DFT results

- Li2MgZnAs2 [P-4m2]: r2SCAN effective mass of electrons in the (001) plane 0.26 m_0, conduction-band effective mass along c 0.32 m_0
- MoSeS [P-6m2]: r2SCAN+rVV10 calculated direct band gap deformation potential ∂E_g,dir/∂ln V -1.65 eV, bulk modulus 39.8 GPa
- CH4MoN2O4 [P2/c]: r2SCAN+rVV10 average Bader volume per Mo atom 9.4 Å³, average Bader volume per C atom 3.5 Å³, average Bader volume per O atom 15.5 Å³, average Bader volume per N atom 15.2 Å³, average Bader volume per H atom 3.1 Å³
- Na2S2O8 [P-1]: r2SCAN average Bader charge of Na 0.91 e, average Bader charge of S 4.00 e, average Bader charge of O -1.23 e
- Ba2NAt [R-3m]: r2SCAN+rVV10 effective mass of electrons 0.57 m_0
- Ra2OsO5(OH) [Cm]: r2SCAN average Bader charge of Ra 1.69 e, average Bader charge of Os 2.69 e, average Bader charge of O -1.10 e, average Bader charge of H 0.56 e
- C4H13Na5O16P2 [C2/c]: r2SCAN+rVV10 compression modulus 39 GPa
- MgCeTl2Se4 [P2/m]: r2SCAN+rVV10 electron effective mass for density of states calculations 27 m_0, effective conduction band density of states (300 K) 3.6e+21 per cm³, energy separation to the next conduction band 0.00 eV, hole effective mass 0.69 m_0, m*_DOS,h 0.99 m_0, effective density of states for holes at room temperature 2.5e+19 per cm³
- ordered Zr0.5Ti0.5F3 [R-3m]: r2SCAN+U effective mass of electrons 2.20 m_0
- C12H8CdN2O5 [P-1]: r2SCAN+rVV10 bulk-to-shear modulus ratio 2.59, longitudinal speed of sound 4.67 km/s, speed of sound (transverse waves) 2.36 km/s, mean sound velocity v_m 2.65 km/s, Debye temperature 369 K, minimum lattice thermal conductivity 1.1 W/(m K)
- Ta4NbB6 [Cmmm]: r2SCAN mean atomic volume 11 Å³/atom
- Zr3CBi [Cmmm]: r2SCAN optical reflectivity R at 450 nm 40 %, optical reflectivity R at 550 nm 46 %, optical reflectivity R at 633 nm 48 %, optical reflectivity R at 650 nm 49 %
- Be13Dy [Fm-3c]: r2SCAN modulus of elasticity in shear 133 GPa, elastic modulus (E) 287 GPa, Poisson ratio (ν) 0.08, ρ 3.52 g/cm³, bulk modulus 115 GPa, universal anisotropy 0.03; vs measured: density 3.459 g/cm³ (X-ray density)
- Mg2K2SeS2 [C2/m]: HSE06 calculated electronic band gap 2.7 eV
- Au2Mg3Ca [Pmc21]: r2SCAN (ρλ)_max (worst transport axis) 16.6 ×10⁻¹⁶ Ω m²
- Co2(SeO3)Cl2 [P21/m]: r2SCAN+U+rVV10 minimum selenium–oxygen bond distance d_min 1.71 angstrom, minimum cobalt–oxygen bond distance d_min 2.03 angstrom, minimum cobalt–chlorine bond distance d_min 2.25 angstrom